First-principles data

## AuCuGa2O4 (space group P-6m2)
WC results
average volume per atom: 11.6 Å3/atom

## La2NiPd (space group P4/mmm)
PBEsol results
wavenumber of the lowest-lying optical phonon at the Brillouin zone centre (negative if imaginary): 38.48 cm-1

## MgAgAs-type PtTiGe, -0.75% strain applied along the [110] axis
PBEsol results
calculated band-gap energy: 0.84 eV

## trigonal barium metatantalate (space group P-31m), biaxial ε_∥ = +0.8%, (0001) plane
PBEsol results
calculated minimum direct band gap: 4.263 eV
measured: unstrained BaTa2O6 (tetragonal, P4/mbm): band gap 3.8 eV

## tetragonal Cu2TiCaGe (space group I-4m2)
optPBE-vdW results
E_form: -0.26 eV per atom

## LaIrPoO6 (space group P312)
revTPSS results
calculated minimum direct band gap: 0.661 eV

## skutterudite cobalt triantimonide, pressurized to 1 GPa
DD-RSH-CAM results
calculated band-gap energy: 0.69 eV
measured: CoSb3 (skutterudite, Im-3) at ambient pressure: band gap 0.23 eV

## BaMg4GeSi2 (space group P4/mmm)
r²SCAN results
near-Fermi-level density of states (DOS, window half-width ≈ 0.2 eV): 0.115 states/eV per atom

## rock-salt lead(II) selenide (space group Fm-3m), applied [110]–[001] shear of +4.5%
r²SCAN results
calculated minimum direct band gap: 0.635 eV
measured: unstrained PbSe (rocksalt, Fm-3m): smallest direct gap 0.29 eV (300 K, direct)

## tetragonal CoMg5 (space group P4/mmm)
PBEsol results
remark: without LO-TO splitting
maximum zone-center phonon frequency (no LO-TO splitting): 314 cm-1

## Hf2Ge (space group I4/mcm), -3% biaxial strain in the (001) plane
HISS results
near-Fermi-level density of states (DOS, window half-width ≈ 0.2 eV): 0.301 states/eV per atom
energy relative to the unstrained structure: 31.82 meV per atom
avg. in-plane stress (+ = tension): -9.468 GPa

## hexagonal PdBaSb (space group P-6m2)
r²SCAN+rVV10 results
E_form: -1.02 eV per atom